Calculated properties

Holes in the valence band of ordered Sr0.5Ca0.5Te [R-3m] was studied in HSE06+SOC, where its thermopower at 300 K for a doping level of 1e+18 cm⁻³ equals 450 uV/K, its thermopower at 300 K for a doping level of 1e+19 cm⁻³ equals 257 uV/K, its thermopower at 300 K for a doping level of 1e+20 cm⁻³ equals 96 uV/K and its thermopower at 300 K for a doping level of 1e+21 cm⁻³ equals 25 uV/K.
Within r²SCAN+SOC, holes in the valence band of Ba4Hf3S10 [I4/mmm] (remark: The undoped crystal's own electrons and holes change the coefficient by 10 μV/K or more up to 10¹⁹ per cm³ at 900 K, and the second set's often at heavier doping and lower temperature too. Those values hang on the gap, and on giving electrons and holes the same relaxation time. r2SCAN usually makes a gap too narrow. HSE06 gives these bands a gap of 1.43 eV) is found to have a thermopower at 300 K for a doping level of 1e+18 cm⁻³ of 648 uV/K, a thermopower at 300 K for a doping level of 1e+19 cm⁻³ of 452 uV/K, a thermopower at 300 K for a doping level of 1e+20 cm⁻³ of 268 uV/K and a thermopower at 300 K for a doping level of 1e+21 cm⁻³ of 104 uV/K.
Within r²SCAN+SOC, negative charge carriers (e⁻) in CsNaTe [P4/nmm] is found to have a thermopower at 300 K for a doping level of 1e+18 cm⁻³ of -321 uV/K, a thermopower at 300 K for a doping level of 1e+19 cm⁻³ of -143 uV/K and a thermopower at 300 K for a doping level of 1e+20 cm⁻³ of -63 uV/K.
Within r²SCAN+SOC, holes in the valence band of Ca2HfTiO6 [P2_1/c] is found to have a thermopower at 300 K for a doping level of 1e+18 cm⁻³ of 624 uV/K, a thermopower at 300 K for a doping level of 1e+19 cm⁻³ of 428 uV/K, a thermopower at 300 K for a doping level of 1e+20 cm⁻³ of 247 uV/K and a thermopower at 300 K for a doping level of 1e+21 cm⁻³ of 128 uV/K.
Within r²SCAN+SOC, holes in the valence band of corundum (alumina) is found to have a thermopower at 300 K for a doping level of 1e+18 cm⁻³ of 749 uV/K, a thermopower at 300 K for a doping level of 1e+19 cm⁻³ of 551 uV/K, a thermopower at 300 K for a doping level of 1e+20 cm⁻³ of 358 uV/K and a thermopower at 300 K for a doping level of 1e+21 cm⁻³ of 183 uV/K.
Holes in the valence band of tetradymite-type Bi2Te2Se [R-3m] was studied in r²SCAN+SOC (remark: The undoped crystal's own electrons and holes change the coefficient by 10 μV/K or more up to 10¹⁸ per cm³ at 300 K, up to 10¹⁹ at 600 K and up to 10²⁰ at 900 K, and the second set's often at heavier doping and lower temperature too. Those values, of which some even have their sign reversed, hang on the gap, and on giving electrons and holes the same relaxation time. r2SCAN usually makes a gap too narrow. HSE06 gives these bands a gap of 0.27 eV), where its thermopower at 300 K for a doping level of 1e+18 cm⁻³ equals 463 uV/K, its thermopower at 300 K for a doping level of 1e+19 cm⁻³ equals 334 uV/K, its thermopower at 300 K for a doping level of 1e+20 cm⁻³ equals 147 uV/K and its thermopower at 300 K for a doping level of 1e+21 cm⁻³ equals 33 uV/K.
Holes in ZnSnAs2 [P-4m2] was studied in HSE06+SOC, where its thermopower at 300 K for a doping level of 1e+18 cm⁻³ equals 342 uV/K, its thermopower at 300 K for a doping level of 1e+19 cm⁻³ equals 196 uV/K, its thermopower at 300 K for a doping level of 1e+20 cm⁻³ equals 94 uV/K and its thermopower at 300 K for a doping level of 1e+21 cm⁻³ equals 34 uV/K.
Holes in the valence band of RhV3O9 [C2/c] was studied in r²SCAN+SOC (remark: The undoped crystal's own electrons and holes change the coefficient by 10 μV/K or more up to 10¹⁹ per cm³ at 900 K, and the second set's often at heavier doping and lower temperature too. Those values, of which some even have their sign reversed, hang on the gap, and on giving electrons and holes the same relaxation time. r2SCAN usually makes a gap too narrow. HSE06 gives these bands a gap of 2.19 eV), where its thermopower at 300 K for a doping level of 1e+18 cm⁻³ equals 706 uV/K, its thermopower at 300 K for a doping level of 1e+19 cm⁻³ equals 508 uV/K, its thermopower at 300 K for a doping level of 1e+20 cm⁻³ equals 310 uV/K and its thermopower at 300 K for a doping level of 1e+21 cm⁻³ equals 113 uV/K.
Holes in CaCu2P2 [I4/mmm] was studied in r²SCAN+SOC (remark: The undoped crystal's own electrons and holes change the coefficient by 10 μV/K or more up to 10²¹ per cm³ at 300 K, up to 10²¹ at 600 K and up to 10²¹ at 900 K, and the second set's often at heavier doping and lower temperature too. Those values, of which some even have their sign reversed, hang on the overlap, and on giving electrons and holes the same relaxation time. r2SCAN can close a real gap), where its thermopower at 300 K for a doping level of 1e+18 cm⁻³ equals -10 uV/K, its thermopower at 300 K for a doping level of 1e+19 cm⁻³ equals -10 uV/K, its thermopower at 300 K for a doping level of 1e+20 cm⁻³ equals -9 uV/K and its thermopower at 300 K for a doping level of 1e+21 cm⁻³ equals 0 uV/K.
Negative charge carriers (e⁻) in tellurium dioxide [Fdd2] was studied in HSE06+SOC, where its thermopower at 300 K for a doping level of 1e+18 cm⁻³ equals -443 uV/K, its thermopower at 300 K for a doping level of 1e+19 cm⁻³ equals -250 uV/K, its thermopower at 300 K for a doping level of 1e+20 cm⁻³ equals -91 uV/K and its thermopower at 300 K for a doping level of 1e+21 cm⁻³ equals -51 uV/K.
Within HSE06+SOC, holes in the valence band of Ag2In2TeS3 [C2] is found to have a thermopower at 300 K for a doping level of 1e+18 cm⁻³ of 466 uV/K, a thermopower at 300 K for a doping level of 1e+19 cm⁻³ of 278 uV/K, a thermopower at 300 K for a doping level of 1e+20 cm⁻³ of 140 uV/K and a thermopower at 300 K for a doping level of 1e+21 cm⁻³ of 77 uV/K.
Negative charge carriers (e⁻) in chalcopyrite silver aluminum sulfide was studied in r²SCAN+SOC, where its thermopower at 300 K for a doping level of 1e+18 cm⁻³ equals -314 uV/K, its thermopower at 300 K for a doping level of 1e+19 cm⁻³ equals -136 uV/K and its thermopower at 300 K for a doping level of 1e+20 cm⁻³ equals -36 uV/K.
Within r²SCAN+SOC, negative charge carriers (e⁻) in NaSmSe2 [R-3m] is found to have a thermopower at 300 K for a doping level of 1e+18 cm⁻³ of -522 uV/K, a thermopower at 300 K for a doping level of 1e+19 cm⁻³ of -326 uV/K, a thermopower at 300 K for a doping level of 1e+20 cm⁻³ of -146 uV/K and a thermopower at 300 K for a doping level of 1e+21 cm⁻³ of -40 uV/K.
Holes in Cs2PtI6 [Fm-3m] was studied in r²SCAN+SOC (remark: The undoped crystal's own electrons and holes change the coefficient by 10 μV/K or more up to 10¹⁹ per cm³ at 600 K and up to 10²⁰ at 900 K, and the second set's often at heavier doping and lower temperature too. Those values, of which some even have their sign reversed, hang on the gap, and on giving electrons and holes the same relaxation time. r2SCAN usually makes a gap too narrow. HSE06 gives these bands a gap of 1.04 eV), where its thermopower at 300 K for a doping level of 1e+18 cm⁻³ equals 570 uV/K, its thermopower at 300 K for a doping level of 1e+19 cm⁻³ equals 374 uV/K, its thermopower at 300 K for a doping level of 1e+20 cm⁻³ equals 191 uV/K and its thermopower at 300 K for a doping level of 1e+21 cm⁻³ equals 85 uV/K.
Within r²SCAN+SOC, negative charge carriers (e⁻) in barium metatantalate [Pbam] is found to have a thermopower at 300 K for a doping level of 1e+18 cm⁻³ of -608 uV/K, a thermopower at 300 K for a doping level of 1e+19 cm⁻³ of -410 uV/K, a thermopower at 300 K for a doping level of 1e+20 cm⁻³ of -216 uV/K and a thermopower at 300 K for a doping level of 1e+21 cm⁻³ of -73 uV/K.
Within HSE06+SOC, negative charge carriers (e⁻) in thenardite (sodium sulfate) [Fddd] is found to have a thermopower at 300 K for a doping level of 1e+18 cm⁻³ of -410 uV/K, a thermopower at 300 K for a doping level of 1e+19 cm⁻³ of -219 uV/K and a thermopower at 300 K for a doping level of 1e+20 cm⁻³ of -72 uV/K.
Within HSE06+SOC, negative charge carriers (e⁻) in CaTi(PO4)2 [C2/m] is found to have a thermopower at 300 K for a doping level of 1e+18 cm⁻³ of -730 uV/K, a thermopower at 300 K for a doping level of 1e+19 cm⁻³ of -532 uV/K, a thermopower at 300 K for a doping level of 1e+20 cm⁻³ of -335 uV/K and a thermopower at 300 K for a doping level of 1e+21 cm⁻³ of -142 uV/K.
Within r²SCAN+SOC, holes in the valence band of NaCl-type lanthanum nitride (remark: The undoped crystal's own electrons and holes change the coefficient by 10 μV/K or more up to 10¹⁹ per cm³ at 300 K, up to 10²⁰ at 600 K and up to 10²⁰ at 900 K, and the second set's often at heavier doping and lower temperature too. Those values, of which some even have their sign reversed, hang on the gap, and on giving electrons and holes the same relaxation time. r2SCAN usually makes a gap too narrow. HSE06 gives these bands a gap of 0.65 eV) is found to have a thermopower at 300 K for a doping level of 1e+18 cm⁻³ of -75 uV/K, a thermopower at 300 K for a doping level of 1e+19 cm⁻³ of 252 uV/K, a thermopower at 300 K for a doping level of 1e+20 cm⁻³ of 178 uV/K and a thermopower at 300 K for a doping level of 1e+21 cm⁻³ of 69 uV/K.
Negative charge carriers (e⁻) in barium pyrovanadate [P-1] was studied in r²SCAN+SOC (remark: The electrons are so heavy that they may hop rather than move in bands, which the calculation assumes), where its thermopower at 300 K for a doping level of 1e+18 cm⁻³ equals -733 uV/K, its thermopower at 300 K for a doping level of 1e+19 cm⁻³ equals -535 uV/K, its thermopower at 300 K for a doping level of 1e+20 cm⁻³ equals -336 uV/K and its thermopower at 300 K for a doping level of 1e+21 cm⁻³ equals -126 uV/K.
Within HSE06+SOC, negative charge carriers (e⁻) in ordered Cd0.5Zn0.5Se [Cm] is found to have a thermopower at 300 K for a doping level of 1e+18 cm⁻³ of -230 uV/K, a thermopower at 300 K for a doping level of 1e+19 cm⁻³ of -80 uV/K and a thermopower at 300 K for a doping level of 1e+20 cm⁻³ of -21 uV/K.
Holes in the valence band of rock-salt dysprosium arsenide was studied in r²SCAN+SOC (remark: The undoped crystal's own electrons and holes change the coefficient by 10 μV/K or more up to 10²⁰ per cm³ at 300 K, up to 10²¹ at 600 K and up to 10²¹ at 900 K, and the second set's often at heavier doping and lower temperature too. Those values, of which some even have their sign reversed, hang on the overlap, and on giving electrons and holes the same relaxation time. r2SCAN can close a real gap. In the DFT code and without spin-orbit coupling, HSE06 gives these bands no gap), where its thermopower at 300 K for a doping level of 1e+18 cm⁻³ equals -7 uV/K, its thermopower at 300 K for a doping level of 1e+19 cm⁻³ equals -7 uV/K, its thermopower at 300 K for a doping level of 1e+20 cm⁻³ equals -6 uV/K and its thermopower at 300 K for a doping level of 1e+21 cm⁻³ equals 11 uV/K.
Holes in the valence band of sodium tetrafluoroberyllate [P2_1/c] was studied in HSE06+SOC (remark: The holes are so heavy that they may hop rather than move in bands, which the calculation assumes), where its thermopower at 300 K for a doping level of 1e+18 cm⁻³ equals 855 uV/K, its thermopower at 300 K for a doping level of 1e+19 cm⁻³ equals 657 uV/K, its thermopower at 300 K for a doping level of 1e+20 cm⁻³ equals 459 uV/K and its thermopower at 300 K for a doping level of 1e+21 cm⁻³ equals 262 uV/K.
Holes in the valence band of RhSiTe [P2_1/c] was studied in HSE06+SOC, where its thermopower at 300 K for a doping level of 1e+18 cm⁻³ equals 547 uV/K, its thermopower at 300 K for a doping level of 1e+19 cm⁻³ equals 351 uV/K, its thermopower at 300 K for a doping level of 1e+20 cm⁻³ equals 172 uV/K and its thermopower at 300 K for a doping level of 1e+21 cm⁻³ equals 64 uV/K.
Within HSE06+SOC, holes in the valence band of potassium barium phosphate [Pnma] (remark: The holes are so heavy that they may hop rather than move in bands, which the calculation assumes) is found to have a thermopower at 300 K for a doping level of 1e+18 cm⁻³ of 772 uV/K, a thermopower at 300 K for a doping level of 1e+19 cm⁻³ of 574 uV/K, a thermopower at 300 K for a doping level of 1e+20 cm⁻³ of 376 uV/K and a thermopower at 300 K for a doping level of 1e+21 cm⁻³ of 181 uV/K.